DFT results

At the PET-MAD-S 1.6 (machine-learned potential) level, a Ba_Rb center in F₂Rb in I4/mmm (substituted fraction x = 1/8) shows a substitution energy of -6.36 eV. At the r²SCAN level, an O_N center in anti-ReO3-type NNa₃ (substituted fraction x = 1/8) shows a substitution energy of -4.57 eV. At the MACE-MPA-0+D3(BJ) (machine-learned potential) level, a Zr_Bi center (site 2 of 2) in beta-BiO₄Ta (substituted fraction x = 1/4) shows a substitution energy of -4.51 eV. According to r²SCAN, Cl substituting for O in Cs3IrO4 in I4/mmm (1 in 16) has a substitution energy of -0.15 eV. According to PET-MAD-S 1.6 (machine-learned potential), a Sn_Al center in AgAlHfPd in F-43m (substituted fraction x = 1/8) has a substitution energy of 0.43 eV. At the PET-OMat-S (machine-learned potential) level, a Pb_Si center in Ga₃Pt₄SiY₂ in P-4m2 (substituted fraction x = 1/4) shows a substitution energy of 1.85 eV. At the r²SCAN level, In substituting for Mg (13-fold site) in Mg3RhAg2 in P4/mmm (1 in 12) shows a substitution energy of -0.13 eV. At the GAM level, a Ge_Ga center (5-fold site) in Au₂Ga₂Sr in Cmme (substituted fraction x = 1/12) (remark: doubtful: it includes the strain energy of another functional's geometry) shows a substitution energy of 0.22 eV. According to GGA-PBEsol, Hg substituting for Zn (site 2 of 2) in La4Zn3Si5 in P-6m2 (1 in 9) has a substitution energy of 0.22 eV. At the GGA-PBEsol level, Al substituting for Pt in LaPt2PdSi2 in C2/m (1 in 8) shows a substitution energy of 1.41 eV. At the r²SCAN level, Cu substituting for Ta in rock-salt TaC in Fm-3m (1 in 16) (remark: doubtful) shows a substitution energy of 4.42 eV. According to TM, a Se_B center in BW₂ in I4/mcm (substituted fraction x = 1/8) (remark: doubtful: it includes the strain energy of another functional's geometry) has a substitution energy of 4.02 eV. According to AM05, a K_Na center in Cl₄GaNa in P2₁2₁2₁ (substituted fraction x = 1/4) (remark: doubtful: it includes the strain energy of another functional's geometry) has a substitution energy of -0.68 eV. At the LDA level, a Cu_Ag center in Ag₂Au₄Pd₅ in P-1 (substituted fraction x = 1/6) (remark: doubtful: it includes the strain energy of another functional's geometry) shows a substitution energy of 0.07 eV. At the MS0 level, Cd substituting for Pb in Ba3ScPb2O9 in P-3m1 (1 in 4) (remark: doubtful: it includes the strain energy of another functional's geometry) shows a substitution energy of 2.43 eV. According to LDA, Sb substituting for Bi (next to 4 Se and 2 Te) in Bi3TeSe3 in P21/m (1 in 12) (remark: doubtful: it includes the strain energy of another functional's geometry) has a substitution energy of 0.19 eV. According to TPSS, Pd substituting for Co in CoNiSi4 in Pmmn (1 in 4) (remark: doubtful: it includes the strain energy of another functional's geometry) has a substitution energy of 1.25 eV. At the GGA-PBEsol level, a Nb_Zr center in cubic perovskite BaO₃Zr (substituted fraction x = 1/8) shows a substitution energy of 2.43 eV. At the r2SCAN+rVV10 level, a W_Sn center (next to 6 Te) in S₂SnTe₂Zr in P3m1 (substituted fraction x = 1/8) shows a substitution energy of 0.93 eV. According to r2SCAN+D3(BJ)-ATM, a N_C center in BCRhY in P4/nmm (substituted fraction x = 1/8) has a substitution energy of -2.98 eV. At the r²SCAN level, a Co_Ni center in hexagonal NNi₃ (substituted fraction x = 1/18) shows a substitution energy of 0.38 eV. At the HSE level, a Bi_Ge center in CuGe₂Ni₅ in Pbam (substituted fraction x = 1/8) shows a substitution energy of 1.87 eV. According to HSE, an Al_Ga center in AgGaPdPt in P4mm (substituted fraction x = 1/8) has a substitution energy of -0.84 eV. According to r²SCAN, a Ni_Pd center (12-fold site) in La₃Pd₅Si in C2/m (substituted fraction x = 1/20) has a substitution energy of 1.05 eV. At the vdW-DF-C09 level, a Cd_Al center in AlAu in Cmcm (substituted fraction x = 1/12) (remark: doubtful: it includes the strain energy of another functional's geometry) shows a substitution energy of 0.55 eV. At the HSE level, a Cl_S center (site 1 of 2) in Ag₂HgS₃SeSn in Cm (substituted fraction x = 1/12) (remark: doubtful: it includes the strain energy of another functional's geometry) shows a substitution energy of 0.36 eV. At the mBEEF level, a Sn_Mg center in La₄Mg₃ in Cmmm (substituted fraction x = 1/12) (remark: doubtful: it includes the strain energy of another functional's geometry) shows a substitution energy of -1.75 eV. At the SevenNet-l3i5 (machine-learned potential) level, a Mg_Cu center in Cu₂Se₃SiTeZn in Cm (substituted fraction x = 1/8) shows a substitution energy of -1.32 eV. At the MS0 level, a Sb_Ta center (4-fold site) in Si₃Ta₅ in Fmmm (substituted fraction x = 1/20) (remark: doubtful: it includes the strain energy of another functional's geometry) shows a substitution energy of 4.74 eV. According to HSE, a Cu_Al center (site 2 of 2) in D022 Al₃Nb in I4/mmm (substituted fraction x = 1/27) has a substitution energy of 0.93 eV. According to PET-OMat-S (machine-learned potential), a Sn_Cu center in CsCl-type CuPd (substituted fraction x = 1/16) has a substitution energy of -1.67 eV. According to GGA-PBEsol, an As_Bi center in BGO (Bi₄Ge₃O₁₂) (substituted fraction x = 1/8) has a substitution energy of 0.68 eV.